r2SCAN+rVV10 predicts that the (100) Sn2Mg2As3P surface (space group C2) (outermost layer half a plane of As, subsurface MgSn, from the bulk band edges) has an electron affinity (EA) of 4.2 eV.
r2SCAN meta-GGA predicts that the (0001) SnSrSi3O9 surface (space group P-6c2) (outermost layer half a plane of SrSn, subsurface 3 O, from the bulk band edges) has an electron affinity (EA) of 2.1 eV.
HSE06 hybrid DFT predicts that the (110) SnCrAgS4 surface (space group Imma) (outermost layer half a plane of Ag, subsurface S, from the bulk band edges) has an electron affinity (EA) of 4.8 eV.
r2SCAN meta-GGA gives the (10-10) Al4Ga2O9 surface (space group P-3c1) (outermost layer O, subsurface Al2O2, from the bulk band edges) an electron affinity (EA) of 2.5 eV.